| Formula | Space group | Case | Method | Remark | Tensile surface stress τ averaged over in-plane directions [N/m] |
|---|---|---|---|---|---|
| (110)-oriented Sr3Ru2O7 surface | Ccce | terminated by O (out of SrO2) over SrO (out of SrO2) and O | r2SCAN meta-GGA | - | 0.9 |
| (110)-oriented half-Heusler TbNiSb surface | - | terminated by TbNiSb over TbNiSb | r2SCAN meta-GGA | 4f levels left out | 1.1 |
| (10-10)-oriented hcp Au surface | - | terminated by Au over Au | r2SCAN meta-GGA | - | 2.6 |
| (001)-oriented FeGa4Al surface | I4/mcm | terminated by half a plane of Al over 2 Ga | r2SCAN meta-GGA | - | 0.4 |
| (10-10)-oriented La3MgAlS7 surface | P6_3 | terminated by half a plane of Mg over S | r2SCAN meta-GGA | - | 0.0 |
| (100)-oriented SrTeO3·H2O surface | P2_1/c | terminated by H over O | r2SCAN+rVV10 | - | 0.4 |
| (311)-oriented cubic Laves phase SrIr2 surface | - | terminated by half a plane of Ir over Sr | r2SCAN meta-GGA | - | 1.2 |
| Sr5In2Bi6 | Pbam | (010) surface, ending in Sr over Bi | r2SCAN+rVV10 | - | -0.1 |
| (001)-oriented SnTe surface | Pnma | terminated by Sn over Te | r2SCAN+rVV10 | - | 0.6 |
| (001)-oriented CuHg2GaTe4 surface | I-42m | terminated by half a plane of Hg over 2 Te | r2SCAN+rVV10 | - | 0.3 |
| (112)-oriented InAlSb2 surface | P-4m2 | terminated by InAlSb2 over InAlSb2 | r2SCAN+rVV10 | - | 0.5 |
| (010)-oriented BaNb2O6 surface | Pbam | terminated by half a plane of Ba over O | r2SCAN meta-GGA | - | -0.8 |
| (10-1)-oriented CuMnTe4 surface | P2/m | terminated by half a plane of Cu over Te | r2SCAN+rVV10 | - | 0.5 |
| (110)-oriented EuSn surface | Cmcm | terminated by Eu over Sn | r2SCAN meta-GGA | - | 0.1 |
| (112)-oriented La2MgGa7 surface | P-4m2 | terminated by 2 Ga over La2MgGa3 | r2SCAN meta-GGA | - | 2.4 |
| (001)-oriented stannite-type Cu2FeSnSe4 surface | - | terminated by half a plane of Cu over 2 Se | r2SCAN meta-GGA | - | 0.1 |
| (011)-oriented Y2Se2S surface | Immm | terminated by Se over Y | r2SCAN+rVV10 | - | 0.2 |
| orthorhombic NiGe | Pnma | (001) surface, ending in Ge over Ni | r2SCAN meta-GGA | - | 1.0 |
| (110)-oriented ErGa surface | Cmcm | terminated by Er over Ga | r2SCAN meta-GGA | - | 0.0 |
| (11-1)-oriented Ba5CrN5 surface | C2/m | terminated by N over 2 Ba | r2SCAN+rVV10 | - | 0.3 |
| (001)-oriented Sr2Cu2ZnO2S2 surface | I4/mmm | terminated by half a plane of Cu over S | r2SCAN meta-GGA | - | -0.9 |
| (021)-oriented Y2PtS surface | Cmcm | terminated by Y over Pt | r2SCAN meta-GGA | - | 1.2 |
| (10-10)-oriented Bi2Nb3S6 surface | P6_3/mcm | terminated by half a plane of NbS2 over BiNbS2 | r2SCAN meta-GGA | - | 0.0 |
| Ti5FeSb2 | I4/mcm | (100) surface, ending in Ti over Sb | r2SCAN meta-GGA | - | 0.7 |
| (100)-oriented Hg2Cd2ZnSe5 surface | I-4m2 | terminated by Hg2Cd2ZnSe5 over Hg2Cd2ZnSe5 | r2SCAN+rVV10 | - | 0.4 |
| (001)-oriented CaTa2O6 surface | C2/m | terminated by half a plane of Ca over O | r2SCAN meta-GGA | - | -0.8 |
| RbHoSe2 | R-3m | (10-14) surface, ending in Se over RbHo | r2SCAN+rVV10 | 4f levels left out | 0.5 |
| (10-10)-oriented CePdTl surface | P-62m | terminated by half a plane of CePdTl over Tl | r2SCAN meta-GGA | - | 0.8 |
| B20 RuGe | P213 | (100) surface, ending in Ru over Ge | r2SCAN meta-GGA | - | 3.2 |
| (001)-oriented ScCu2Si2 surface | I4/mmm | terminated by half a plane of Sc over Si | r2SCAN meta-GGA | - | 1.3 |
| (10-1)-oriented Hf6C5N surface | C2/m | terminated by Hf6C5N over Hf6C5N | r2SCAN meta-GGA | - | 3.2 |
| CaSn2F6 | P-1 | (011) surface, ending in SnF over F, F and CaF | r2SCAN+rVV10 | - | 0.1 |